{"formula": "zincblende SiGe(110) surface", "sg": "F-43m", "case": "7.9 Å thick hydrogen-passivated film", "xc": "DFT (PBE)", "surface energy relative to the bulk and H2 molecules [J/m²]": 0.229}
{"formula": "zincblende SiC(110) surface", "case": "4.6 Å thick hydrogen-passivated film", "xc": "MACE-MPA-0 (machine-learned potential)", "surface energy relative to the bulk and H2 molecules [J/m²]": -0.455}